Calculated properties

compound & case & method & remark & result \\
\hline
solid Fe(C5H4Me)2 & molecular crystal, space group P21/c, 4 formula units per primitive cell & PBE0-D4//rev-vdW-DF2 & the same calculation in rev-vdW-DF2 missed its lab check on differences between like compounds; melting and decomposition are ignored; this method overstates metal-organics' vapor pressures, on average over tenfold & decadic logarithm of the saturation pressure p_sat in Pa at 25 °C 1.9; decadic logarithm of the saturation pressure p_sat in Pa at 75 °C 3.8; decadic logarithm of the saturation pressure p_sat in Pa at 125 °C 5.2; solid–vapour equilibrium temperature at 1 Torr 304 K \\
solid Dy(thd)3(bipy) & molecular solid, P-1, 2 f.u. per primitive cell & rev-vdW-DF2 & this method missed its lab check on differences between like compounds; melting and decomposition are ignored; this method overstates metal-organics' vapor pressures, on average over tenfold; this functional's sublimation energies depend on the pseudopotentials & decadic logarithm of the saturation pressure p_sat in Pa at 25 °C -12.5; decadic logarithm of the saturation pressure p_sat in Pa at 175 °C -0.7; decadic logarithm of the saturation pressure p_sat in Pa at 225 °C 1.6; decadic logarithm of the saturation pressure p_sat in Pa at 275 °C 3.5; solid–vapour equilibrium temperature at 1 Torr 510 K \\
Be4(NO3)6O in solid form & molecular solid, space group P3, 3 formula units in the primitive cell & PBE0-D4//rev-vdW-DF2 & the same calculation in rev-vdW-DF2 missed its lab check on differences between like compounds; melting and decomposition are ignored & decadic logarithm of the saturation pressure p_sat in Pa at 25 °C -0.2; decadic logarithm of the saturation pressure p_sat in Pa at 75 °C 2.3; decadic logarithm of the saturation pressure p_sat in Pa at 125 °C 4.2; decadic logarithm of the saturation pressure p_sat in Pa at 175 °C 5.7; solid–vapour equilibrium temperature at 1 Torr 344 K \\
solid C16H36N2O2Sb2 (SMILES CC(C)(C)[O][Sb]12=[Sb]([O]C(C)(C)C)([N]1C(C)(C)C)[N]2C(C)(C)C) & molecular solid, P21/c, 2 f.u. per primitive cell & r2SCAN-D4//rev-vdW-DF2 & the same calculation in rev-vdW-DF2 missed its lab check on differences between like compounds; melting and decomposition are ignored & decadic logarithm of the saturation pressure p_sat in Pa at 25 °C -1.5; decadic logarithm of the saturation pressure p_sat in Pa at 100 °C 2.3; decadic logarithm of the saturation pressure p_sat in Pa at 150 °C 4.1; decadic logarithm of the saturation pressure p_sat in Pa at 200 °C 5.5; solid–vapour equilibrium temperature at 1 Torr 368 K \\
solid C4H10BCl3O (SMILES CC[O+](CC)[B-](Cl)(Cl)Cl) & molecular crystal, space group Pbcn, 8 formula units per primitive cell & r2SCAN+rVV10//rev-vdW-DF2 & the same calculation in rev-vdW-DF2 missed its lab check on differences between like compounds; melting and decomposition are ignored & decadic logarithm of the saturation pressure p_sat in Pa at 25 °C -1.5; decadic logarithm of the saturation pressure p_sat in Pa at 50 °C -0.2; decadic logarithm of the saturation pressure p_sat in Pa at 100 °C 1.8; decadic logarithm of the saturation pressure p_sat in Pa at 150 °C 3.4; solid–vapour equilibrium temperature at 1 Torr 382 K \\
solid Ga2(C4H7O3)2(Me)4 (C4H7O3 has SMILES COC(=O)C(C)[O-]) & molecular crystal, space group P21, 2 formula units per primitive cell & r2SCAN+rVV10//rev-vdW-DF2 & the same calculation in rev-vdW-DF2 missed its lab check on differences between like compounds; melting and decomposition are ignored & decadic logarithm of the saturation pressure p_sat in Pa at 25 °C -2.9; decadic logarithm of the saturation pressure p_sat in Pa at 50 °C -1.3; decadic logarithm of the saturation pressure p_sat in Pa at 100 °C 1.3; decadic logarithm of the saturation pressure p_sat in Pa at 150 °C 3.3; solid–vapour equilibrium temperature at 1 Torr 391 K \\
solid Ti(C15H39N4Si3)(NHtBu) (C15H39N4Si3 has SMILES C[Si](C)(C)[N-]CCN(CC[N-][Si](C)(C)C)CC[N-][Si](C)(C)C) & molecular crystal, space group Cc, 2 formula units per primitive cell, hypothetical packing copied from the Zr analogue, an ordered model of a disordered crystal & r2SCAN+rVV10//rev-vdW-DF2 & the same calculation in rev-vdW-DF2 missed its lab check on differences between like compounds; melting and decomposition are ignored & decadic logarithm of the saturation pressure p_sat in Pa at 25 °C -6.4; decadic logarithm of the saturation pressure p_sat in Pa at 150 °C 0.6; decadic logarithm of the saturation pressure p_sat in Pa at 200 °C 2.3; decadic logarithm of the saturation pressure p_sat in Pa at 250 °C 3.7; solid–vapour equilibrium temperature at 1 Torr 466 K \\
solid Fe2(StBu)2(NO)4 & molecular crystal, space group C2/m, 1 formula unit per primitive cell & rev-vdW-DF2 & this method missed its lab check on differences between like compounds; melting and decomposition are ignored; this method overstates metal-organics' vapor pressures, on average over tenfold; this functional's sublimation energies depend on the pseudopotentials & decadic logarithm of the saturation pressure p_sat in Pa at 25 °C -1.8; decadic logarithm of the saturation pressure p_sat in Pa at 50 °C -0.3; decadic logarithm of the saturation pressure p_sat in Pa at 100 °C 2.2; decadic logarithm of the saturation pressure p_sat in Pa at 150 °C 4.0; solid–vapour equilibrium temperature at 1 Torr 373 K \\
solid C2H9B3Cl2N4 (SMILES CN(C)B1NB(Cl)NB(Cl)N1) & molecular solid, P-1, 4 f.u. per primitive cell & r2SCAN+rVV10//rev-vdW-DF2 & the same calculation in rev-vdW-DF2 missed its lab check on differences between like compounds; melting and decomposition are ignored; a very soft mode may overstate the entropy and pressure & decadic logarithm of the saturation pressure p_sat in Pa at 25 °C -1.4; decadic logarithm of the saturation pressure p_sat in Pa at 50 °C -0.1; decadic logarithm of the saturation pressure p_sat in Pa at 100 °C 2.0; decadic logarithm of the saturation pressure p_sat in Pa at 150 °C 3.6; solid–vapour equilibrium temperature at 1 Torr 376 K \\
solid Fe(C8H13SeSi)(C5H5) (C8H13SeSi has SMILES C[Si](C)(C)[Se]c1ccc[cH-]1) & 4 formula units per primitive unit cell of the Pnma molecular crystal & r2SCAN-D4//rev-vdW-DF2 & the same calculation in rev-vdW-DF2 missed its lab check on differences between like compounds; melting and decomposition are ignored; this method overstates metal-organics' vapor pressures, on average over tenfold & decadic logarithm of the saturation pressure p_sat in Pa at 25 °C 0.6; decadic logarithm of the saturation pressure p_sat in Pa at 50 °C 1.9; decadic logarithm of the saturation pressure p_sat in Pa at 100 °C 3.9; decadic logarithm of the saturation pressure p_sat in Pa at 150 °C 5.5; solid–vapour equilibrium temperature at 1 Torr 329 K \\
solid Zn(hfac)2 & molecular crystal, space group C2/c, 4 formula units per primitive cell, an ordered model of a disordered crystal & r2SCAN+rVV10//rev-vdW-DF2 & the same calculation in rev-vdW-DF2 missed its lab check on differences between like compounds; melting and decomposition are ignored & decadic logarithm of the saturation pressure p_sat in Pa at 75 °C -1.7; decadic logarithm of the saturation pressure p_sat in Pa at 125 °C 0.7 \\
solid Sn(C7H11N2)2 (C7H11N2 has SMILES CN(C)Cc1ccc[n-]1) & molecular crystal, space group P21/c, 4 formula units per primitive cell & PBE0-D4//rev-vdW-DF2 & the same calculation in rev-vdW-DF2 missed its lab check on differences between like compounds; melting and decomposition are ignored; this method overstates metal-organics' vapor pressures, on average over tenfold & decadic logarithm of the saturation pressure p_sat in Pa at 25 °C -4.0; decadic logarithm of the saturation pressure p_sat in Pa at 125 °C 1.1; decadic logarithm of the saturation pressure p_sat in Pa at 175 °C 2.8; decadic logarithm of the saturation pressure p_sat in Pa at 225 °C 4.1; solid–vapour equilibrium temperature at 1 Torr 427 K \\
solid Mg(C9H15BN)2 (C9H15BN has SMILES CC1=CB(N(C)C)C=C(C)[CH-]1) & molecular solid, P21/c, 2 f.u. per primitive cell & PBE0-D4//rev-vdW-DF2 & the same calculation in rev-vdW-DF2 missed its lab check on differences between like compounds; melting and decomposition are ignored; this method overstates metal-organics' vapor pressures, on average over tenfold; a very soft mode may overstate the entropy and pressure & decadic logarithm of the saturation pressure p_sat in Pa at 25 °C 0.2; decadic logarithm of the saturation pressure p_sat in Pa at 100 °C 3.8; decadic logarithm of the saturation pressure p_sat in Pa at 150 °C 5.5; decadic logarithm of the saturation pressure p_sat in Pa at 200 °C 6.8; solid–vapour equilibrium temperature at 1 Torr 334 K \\
solid Hf2(C6H15NSi)2(NMe2)4 (C6H15NSi has SMILES CC[Si]([N-2])(CC)CC) & molecular crystal, space group P21/c, Z = 2 in the primitive cell, hypothetical structure based on the Ti analogue & r2SCAN-D4//rev-vdW-DF2 & the same calculation in rev-vdW-DF2 missed its lab check on differences between like compounds; melting and decomposition are ignored; this method overstates metal-organics' vapor pressures, on average over tenfold & decadic logarithm of the saturation pressure p_sat in Pa at 25 °C -3.0; decadic logarithm of the saturation pressure p_sat in Pa at 125 °C 2.9; decadic logarithm of the saturation pressure p_sat in Pa at 175 °C 4.8; decadic logarithm of the saturation pressure p_sat in Pa at 225 °C 6.3; solid–vapour equilibrium temperature at 1 Torr 382 K \\
solid V2(OiPr)8 & molecular crystal, SG P-1, 1 f.u./primitive cell & r2SCAN+rVV10//rev-vdW-DF2 & the same calculation in rev-vdW-DF2 missed its lab check on differences between like compounds; melting and decomposition are ignored & decadic logarithm of the saturation pressure p_sat in Pa at 0 °C -3.7; decadic logarithm of the saturation pressure p_sat in Pa at 25 °C -1.6; decadic logarithm of the saturation pressure p_sat in Pa at 50 °C 0.1; decadic logarithm of the saturation pressure p_sat in Pa at 100 °C 2.9; solid–vapour equilibrium temperature at 1 Torr 357 K \\
solid Mn(C4H11NO)(acac)2 (C4H11NO has SMILES CN(C)CCO) & molecular solid, P-1, 2 f.u. per primitive cell & PBE0-D4//rev-vdW-DF2 & the same calculation in rev-vdW-DF2 missed its lab check on differences between like compounds; melting and decomposition are ignored; this method overstates metal-organics' vapor pressures, on average over tenfold & decadic logarithm of the saturation pressure p_sat in Pa at 25 °C -5.1; decadic logarithm of the saturation pressure p_sat in Pa at 125 °C 1.0; decadic logarithm of the saturation pressure p_sat in Pa at 175 °C 3.0; decadic logarithm of the saturation pressure p_sat in Pa at 225 °C 4.6; solid–vapour equilibrium temperature at 1 Torr 424 K \\
solid Ti(C6H10NO2)2(OtBu)2 (C6H10NO2 has SMILES CC([O-])=CC(=O)N(C)C) & molecular solid, C2/c, 2 f.u. per primitive cell & r2SCAN+rVV10//rev-vdW-DF2 & the same calculation in rev-vdW-DF2 missed its lab check on differences between like compounds; melting and decomposition are ignored & decadic logarithm of the saturation pressure p_sat in Pa at 25 °C -7.2; decadic logarithm of the saturation pressure p_sat in Pa at 100 °C -1.6; decadic logarithm of the saturation pressure p_sat in Pa at 150 °C 1.0; decadic logarithm of the saturation pressure p_sat in Pa at 200 °C 3.0; solid–vapour equilibrium temperature at 1 Torr 450 K \\
solid Ga(C8H14NO)(NMe2)2 (C8H14NO has SMILES CC([O-])=CC(C)=NC(C)C) & molecular solid, P21/c, 4 f.u. per primitive cell & rev-vdW-DF2 & this method missed its lab check on differences between like compounds; melting and decomposition are ignored; this method overstates metal-organics' vapor pressures, on average over tenfold; this functional's sublimation energies depend on the pseudopotentials & decadic logarithm of the saturation pressure p_sat in Pa at 25 °C -1.6; decadic logarithm of the saturation pressure p_sat in Pa at 50 °C -0.1; decadic logarithm of the saturation pressure p_sat in Pa at 100 °C 2.5; decadic logarithm of the saturation pressure p_sat in Pa at 150 °C 4.4; solid–vapour equilibrium temperature at 1 Torr 366 K \\
solid Er2(OtBu)2(C5H5)4 & molecular crystal, space group P21/c, 2 formula units per primitive cell & r2SCAN-D4//rev-vdW-DF2 & the same calculation in rev-vdW-DF2 missed its lab check on differences between like compounds; melting and decomposition are ignored; this method overstates metal-organics' vapor pressures, on average over tenfold; a very soft mode may overstate the entropy and pressure & decadic logarithm of the saturation pressure p_sat in Pa at 25 °C -8.5; decadic logarithm of the saturation pressure p_sat in Pa at 225 °C 2.1; decadic logarithm of the saturation pressure p_sat in Pa at 275 °C 3.6; decadic logarithm of the saturation pressure p_sat in Pa at 325 °C 4.8; solid–vapour equilibrium temperature at 1 Torr 499 K \\
solid Cr(C10H15N)(CO)3 (C10H15N has SMILES CC(c1ccccc1)N(C)C) & molecular solid, space group P212121, 4 formula units in the primitive cell & rev-vdW-DF2 & this method missed its lab check on differences between like compounds; melting and decomposition are ignored; this method overstates metal-organics' vapor pressures, on average over tenfold; this functional's sublimation energies depend on the pseudopotentials & decadic logarithm of the saturation pressure p_sat in Pa at 25 °C -2.6; decadic logarithm of the saturation pressure p_sat in Pa at 75 °C 0.2; decadic logarithm of the saturation pressure p_sat in Pa at 125 °C 2.3; decadic logarithm of the saturation pressure p_sat in Pa at 175 °C 3.9; solid–vapour equilibrium temperature at 1 Torr 394 K \\
solid Bi(C15H39N4Si3) (C15H39N4Si3 has SMILES C[Si](C)(C)[N-]CCN(CC[N-][Si](C)(C)C)CC[N-][Si](C)(C)C) & molecular crystal, space group R-3, 2 formula units per primitive cell & PBE0-D4//rev-vdW-DF2 & the same calculation in rev-vdW-DF2 missed its lab check on differences between like compounds; melting and decomposition are ignored; this method overstates metal-organics' vapor pressures, on average over tenfold & decadic logarithm of the saturation pressure p_sat in Pa at 25 °C -2.1; decadic logarithm of the saturation pressure p_sat in Pa at 100 °C 2.1; decadic logarithm of the saturation pressure p_sat in Pa at 150 °C 4.1; decadic logarithm of the saturation pressure p_sat in Pa at 200 °C 5.6; solid–vapour equilibrium temperature at 1 Torr 373 K \\